Calculated properties

titanium diselenide, freestanding sheet / PBEsol / mean distance to the nearest neighbour: 2.532 Å / height between the outermost atoms: 3.110 Å / lattice constant a: 3.462 Å / mean distance from the Ti site to its 6 nearest neighbours: 2.532 Å
Mg₂ZnS₂Se (Cm, No. 8), lattice parameters set to Cd₂ZnS₂Se values / LDA / mean distance to the nearest neighbour: 2.410 Å / mean distance from the Mg site to its 4 nearest neighbours: 2.508 Å